| compound | symmetry | system | functional | remark | result |
|---|---|---|---|---|---|
| Pd2AgZn | P4/mmm, tetragonal | - | BLYP | - | calculated band gap 0.00 eV |
| Pd2AuIn3 | P-3m1, trigonal | - | DFT-PBEsol | - | bulk modulus 118 GPa |
| SrCeHg2 | P4/mmm, tetragonal | - | DFT-HSE06 | - | calculated band gap 0.00 eV |
| Cs2AgF5 | P4/mmm, tetragonal | - | DFT-HSE06 | - | bulk modulus 16 GPa |
| Tl3BiSe4 | I4/mmm, tetragonal | - | DFT-HSE06 | - | bulk modulus 41 GPa |
| InGeTe2 | R-3m, rhombohedral | +1% uniaxial strain parallel to [1-100] | DFT-r2SCAN | - | volume 28.4 Å³/atom |
| hexagonal Ni3In | - | - | DFT-HSE06 | doubtful | lowest optical phonon at the zone centre (negative if imaginary) -150.7 cm⁻¹ |
| BeHgZnTe3 | Imm2, orthorhombic | - | PET-OMat-S (machine-learned potential) | without LO-TO splitting | top optical phonon 433 cm-1 |
| OsSi4As4 | P1, triclinic | - | PET-OMAD-S (machine-learned potential) | - | shear modulus (Hill average) 71.26 GPa; Young's modulus (Hill average) 174.5 GPa; Poisson's ratio (Hill average) 0.224; longitudinal speed of sound in a polycrystal 5.806 km/s; transverse speed of sound in a polycrystal 3.462 km/s; elastic Debye temperature 429.9 K |
| GeO2 (germanium dioxide) | Pna2_1, orthorhombic | -1% uniaxial strain parallel to [100] | DFT-r2SCAN | - | energy relative to the unstrained cell 0.199 meV/atom; uniaxial stress, positive in tension -0.421 GPa |
| Sn3SeTe2 | P-3m1 | - | DFT (LDA) | - | energy of formation -0.32 eV/atom |
| In2Ga4PAs5 | Pmm2, orthorhombic | uniaxial strain ∥ [001]: -3.6%, transverse dimensions constant | GLLB-SC | - | calculated band gap 0.94 eV |
| GaAl2As3 | I-4m2, tetragonal | -1.2% (110) biaxial strain | DFT (LDA) | - | volume 22.1 Å³/atom |
| Ti3Mo2Cu | P4/mmm, tetragonal | - | DFT-PBEsol | - | lowest optical phonon at the zone centre (negative if imaginary) 73.09 cm⁻¹; resistivity from phonons at 300 K (in the basal plane) 30.12 μΩ cm; resistivity from phonons at 300 K (along c) 56.28 μΩ cm; electron-phonon coupling constant λ 0.891; electrons' mean free path at 300 K 2.511 nm |
| BaSrZn2O4 | Pmn21 | - | vdW-DF-cx | doubtful: it includes the strain energy of another functional's geometry | energy of formation -2.23 eV/atom |
| In3GaBi4 | I-42m | - | DFT-PBEsol | - | density of states within about 0.2 eV of the Fermi level 0.100 states/eV per atom |